Simulation summary

[PBE+D3(BJ)] ordered Mg₀.₅Zn₀.₅Br₂ (P2/m, no. 10): ρ_calc = 4.404 g/cm3, average nearest-neighbour interatomic distance = 2.639 angstrom, lattice constant a = 6.244 angstrom, lattice constant b = 3.776 angstrom, c = 6.546 angstrom, angle β between the conventional lattice vectors a and c = 90.10 degrees
[r²SCAN+D3(BJ)] WHfS3Te (P3m1), at 0.5 GPa: average DOS within approximately ±0.2 eV of the Fermi level = 0.396 states/eV per atom
[r²SCAN+rVV10] ZnSnO₂ (Imma, no. 74): theoretical Eg = 1.7 eV
[PET-MAD-S 1.6 (machine-learned potential)] ordered NbW₀.₇₅Mo₀.₂₅ (Pm, no. 6), (001)-plane biaxial strain: -4.5%: energy relative to the unstrained structure = 59.06 meV per atom, average in-plane stress (σxx + σyy)/2 (tensile > 0) = -13.38 GPa
[MACE-MPA-0 (machine-learned potential)] Co₃Ni₂Si₁₀ (Immm, no. 71), (001)-plane biaxial strain: -1%: volume per atom = 13 Å³ per atom
[PET-OMAD-S (machine-learned potential)] Sc6AlB2Sb (P4/mmm): ΔHf = -0.5 eV per atom
[WC] HfZrO4 (P21/c): theoretical minimum vertical band gap = 3.582 eV
[PBE] Lu₃V₃C₅ (P6₃/mmc, no. 194): net magnetic moment μ = 0.0 μB/atom